Calculated properties

| Crystal | Case | Functional | Remark | log10 of the forward rate constant from the adsorbed state (s⁻¹) at 250 °C |
|---|---|---|---|---|
| amorphous SiO2 with 4.1 OH per nm² | reaction O-[C3H9Si]* + ZrCl4 → O-ZrCl3* + [C3H9Si]Cl at a full inhibitor layer of (dimethylamino)trimethylsilane (bound by SiMe3(NMe2) + H* → SiC3H9* + C2H7N; 2.8 per nm²), less one molecule per cell,, 1.45 nm² cell, gas at 10 Pa | transition-state theory on rev-vdW-DF2//r²SCAN+rVV10 | not checked against measurements; one patch of a glass that a learned potential made; the slab has a lower form; with estimated vibrations | -3.3 |